Q: What does HSE06 hybrid DFT give for the ordered In0.75Ga0.25Te(11-20) surface (R-3m, no. 166) (thickness t = 6.4 Å)?
A: The E_vac − EF is 4.25 eV.

Task: estimate the DFT (PBEsol) result for the intermetallic Ni2AuIn2(100) surface (P4/mbm, no. 127) (thickness t = 10.3 Å).
Answer: E_vac − EF 4.31 eV

Task: estimate the r2SCAN meta-GGA result for a thin film exposing the (010) face of intermetallic SrAg2In5 (thickness ≈ 12 Å, indices referred to the ordered cell, Tl substituted for the outermost In).
Answer: E_vac − EF 3.76 eV

Task: estimate the DFT (PBEsol) result for the (110) surface of TiNb (I4/mmm) (11.4 Å film).
Answer: E_vac − EF 3.56 eV

Q: What does r2SCAN meta-GGA give for the intermetallic TiPtCuAl(110) surface (F-43m, no. 216) (thickness t = 4.3 Å)?
A: The E_vac − EF is 4.52 eV.

Q: What does vdW-DF-cx give for the intermetallic Ti3Ir2NiGa3(10-10) surface (P-62m, no. 189) (thickness t = 6.1 Å)?
A: The E_vac − EF is 4.11 eV.

Task: estimate the r2SCAN meta-GGA result for a (11-20) film of Co2NiSi3 (about 8 Å thick ({110} on the underlying cubic axes), with Mn for the outermost Co).
Answer: E_vac − EF 4.80 eV

Q: What does HSE06 hybrid DFT give for the (110) surface of Ta4MoCr (P4/mmm) (11.2 Å film)?
A: The E_vac − EF is 4.78 eV.

Task: estimate the r²SCAN+D3(BJ) result for a two-dimensional structure of vanadium telluride V3Te2 (I4/mmm, no. 139) (layer number N = 1).
Answer: E_vac − EF 3.95 eV

Q: What does MS-PBEl give for a sheet of WReS3Se (Cm) (3 layers) (remark: doubtful)?
A: The E_vac − EF is 3.89 eV.

Q: What does HSE06 hybrid DFT give for the intermetallic Y3Cu2Zn4(110) surface (C2/m, no. 12) (thickness t = 7.9 Å)?
A: The E_vac − EF is 3.56 eV.

Task: estimate the DFT (PBEsol) result for a (11-20)-oriented surface of hafnium vanadium carbide HfV3C4 (R-3m, no. 166) (thickness t = 6.0 Å).
Answer: E_vac − EF 4.05 eV

Q: What does r²SCAN+D3(BJ)-ATM+SOC give for a (11-20)-oriented surface of yttrium gold silicide YAuSi (P63mc, no. 186) (thickness t = 6.4 Å)?
A: The E_vac − EF is 4.26 eV.

Task: estimate the HSE12s result for the (100) surface of Ba6CaMg (I4/mmm) (6.4 Å film).
Answer: E_vac − EF 2.35 eV

Q: What does r²SCAN+rVV10 give for the Nb2O2F3(001) surface (C2/c, no. 15) (thickness t = 8.1 Å)?
A: The E_vac − EF is 3.76 eV.

Q: What does DFT (PBEsol) give for the intermetallic FePt4Pd(110) surface (P4/mmm, no. 123) (thickness t = 3.9 Å)?
A: The E_vac − EF is 5.53 eV.

Q: What does HSE06 hybrid DFT give for the (001) surface of Pd3AsSe (C2/m) (12.8 Å film)?
A: The E_vac − EF is 4.92 eV.

Q: What does r2SCAN meta-GGA give for a (11-20)-oriented surface of hafnium tantalum niobium nitride HfTa2NbN4 (P3m1, no. 156) (thickness t = 7.5 Å)?
A: The E_vac − EF is 4.11 eV.

Q: What does HSE06 hybrid DFT give for the (110) surface of TiRh2Al3 (P4/mmm) (4.2 Å film)?
A: The E_vac − EF is 4.47 eV.

Q: What does DFT-LDA give for a neutral vacant Ta site (Va_Ta) (11-fold site) in a sheet of tantalum telluride Ta2Te3 (30-atom supercell) (remark: doubtful)?
A: The E_vac − EF is 4.85 eV.

Task: estimate the r2SCAN meta-GGA result for a (100)-oriented surface of lanthanum tin telluride La5SnTe4 (I4/m, no. 87) (thickness t = 10.2 Å).
Answer: E_vac − EF 2.79 eV

Q: What does HSE06 hybrid DFT give for a (110) film of Y2NiZn (about 10 Å thick)?
A: The E_vac − EF is 3.21 eV.

Task: estimate the r2SCAN meta-GGA result for the (001) surface of HfTa5Mo6 (Immm) (13.6 Å film).
Answer: E_vac − EF 4.74 eV

Task: estimate the rev-vdW-DF2 result for the intermetallic Mg3PdCu(100) surface (Cmcm, no. 63) (thickness t = 4.5 Å) (remark: doubtful).
Answer: E_vac − EF 3.69 eV

Q: What does HSE06 hybrid DFT give for the Heusler AlPd2Ti(110) surface (thickness t = 6.6 Å)?
A: The E_vac − EF is 4.18 eV.

Q: What does DFT-LDA give for the (100) surface of Cu2FeSnS4 (I-42m) (13.5 Å film) (remark: not the ground state)?
A: The E_vac − EF is 5.29 eV.

Q: What does TASK give for the intermetallic HfZrMoIr(110) surface (F-43m, no. 216) (thickness t = 9.2 Å)?
A: The E_vac − EF is 3.86 eV.

Q: What does DFT (PBEsol) give for the (100) surface of Ta5Ru (C2/m) (9.7 Å film)?
A: The E_vac − EF is 4.12 eV.

Task: estimate the DFT (PBEsol) result for the intermetallic MnFe4(010) surface (Fmmm, no. 69) (thickness t = 5.9 Å) (remark: doubtful).
Answer: E_vac − EF 5.02 eV

Q: What does r²SCAN+SOC give for the (100) surface of Zr2TiGa2 (P4/mbm) (3.5 Å film)?
A: The E_vac − EF is 3.93 eV.

Q: What does DFT-LDA give for the intermetallic ScAl2(10-10) surface (P63/mmc, no. 194) (thickness t = 13.8 Å)?
A: The E_vac − EF is 3.85 eV.

Q: What does HSEsol give for the (110) surface of η-Mn3N2 (I4/mmm) (4.0 Å film) (remark: not the ground state)?
A: The E_vac − EF is 4.05 eV.